DFT results

At the DD-PBE0 on HSE06 geometries level, a F–H defect pair (F_O–Hᵢ) in monoclinic zirconium(IV) oxide (space group P2₁/c, No. 14) (charge +1, spin 1/2, on the O site with 3 Zr at a mean 2.09 Å, about C1 symmetry, nucleus: Zr with 7 O at 2.05 to 2.25 Å, 3.34 Å from the atom with the most spin) (remark: hardly checked against measurements for such a metal; this charge is never the stable one; much of the isotropic part may be the PAW potential's error; the isotropic part is numerically unsure by about 3 MHz; the orbital term is left out, and may be large; the isotropic part lacks core polarization) shows a ⁹¹Zr Fermi contact term A_iso of -7.62 MHz.
At the PBEsol on HSE06 geometries level, a vacancy of Hf next to a vacancy of O in HfZrO4 (space group Pc) (polar orthorhombic phase, Hf and Zr in alternate (001) planes, charge -3, spin 1/2, on the O site with 2 Hf and 1 Zr at a mean 2.11 Å, about C1 symmetry, nucleus: Zr with 6 O at 2.02 to 2.28 Å, with the most spin) (remark: hardly checked against measurements for such a metal; much of the isotropic part may be the PAW potential's error; the isotropic part is numerically unsure by about 3 MHz; the orbital term is left out, and may be large; the isotropic part lacks core polarization) shows a ⁹¹Zr Fermi contact term A_iso of -123 MHz.